Computed values

Calculations on an H atom (of a hydroxyl; nearest O at 0.981 and 1.80 Å; its O has Ga at 2.02 Å (which has 6 O), In at 2.23 Å (5 O), In at 2.48 Å (5 O)) at interstitial H (charge +1; as a hydroxyl; nearest metals In at 2.3 Å, Ga at 2.4 Å, In at 2.5 Å, Ga at 2.6 Å and Ga at 2.9 Å) in amorphous InGaZnO4 with HSE06 on r²SCAN geometries (remark: such values missed their lab check, which had only other elements; a learned potential made the glass) yield a nuclear quadrupole coupling constant C_Q of ²H of 0.243 MHz and a quadrupolar asymmetry parameter η_Q of 0.03.
With rev-vdW-DF2//r²SCAN+rVV10, we obtain for the reaction O-SiMe3* + WF6 → O-WF5* + SiMe3F (inhibitor's displacement; following O-H* + SiMe3(NMe2) → O-SiMe3* + HNMe2; the grafted Si is bonded to one O of the surface) on hydroxylated (101) surface of α-cristobalite SiO2, 4.9 OH nm⁻², all single silanols (in-plane supercell area 1.63 nm²) (remark: not checked against measurements; a higher saddle may lie on the way) an E_a from the adsorbed state of 1.98 eV, a TS energy vs. separated reactants of 1.68 eV, an E_b,rev referenced to the adsorbed products of 2.29 eV and an effective energy barrier including the desorption step (largest climb from any state to any later state) of 1.98 eV.
Calculations on Se on Si's site in diamond cubic Si (space group Fd-3m) (charge +2, no free-carrier scattering, 1e20 defects/cm³) with HSE06 (partly with r²SCAN force constants) + T-matrix and Boltzmann transport (remark: the same calculation in r2SCAN missed its lab check on dopants that give free carriers; from a small supercell, whose images affect the defect strongly) yield a phonon thermal conductivity at 300 K with mean free paths limited to 20 nm by boundary scattering of 13.9 W/m-K, a phonon thermal conductivity at 300 K with mean free paths limited to 100 nm by boundary scattering of 26.7 W/m-K and a phonon thermal conductivity at 300 K with mean free paths limited to 1000 nm by boundary scattering of 44.2 W/m-K.